wurtzite ZnO (P63mc), Ir on Zn's site, charge +2, spin 1/2, about Cs symmetry, nucleus: Ir with 5 O at 1.92 to 2.07 Å, part of the defect and with the most spin
functional: DD-PBE0 on HSE06 geometries
remark: transition-metal guests' couplings missed their lab check; sensitive to the k-mesh; rough, as it's sensitive to the k-mesh; the orbital term is left out, and may be large; the isotropic part lacks core polarization
anisotropic ¹⁹³Ir hyperfine constant b (A∥ = a + 2b): -23.0 MHz

m-zirconium oxide, iridium substituting for zirconium, charge 0, spin 1/2, about C1 symmetry, nucleus: Ir with 6 O at 1.94 to 2.12 Å, part of the defect and with the most spin
functional: r²SCAN on HSE06 geometries
remark: transition-metal guests' couplings missed their lab check; the orbital term is left out, and may be large; the isotropic part lacks core polarization; in a test radical the isotropic part was over 25% off the all-electron value
anisotropic ¹⁹³Ir hyperfine constant b (A∥ = a + 2b): -18.1 MHz